DFT results

Sn substituting for Al at the Σ5 (310)[001] symmetric tilt grain boundary in θ-CuAl2, 1.1 solute atoms/nm² / RPBE (remark: not checked against measurements; may include another fault beside the boundary) / ΔE_seg, most stable site, referenced to the like site in bulk CuAl2 (negative for binding) -0.26 eV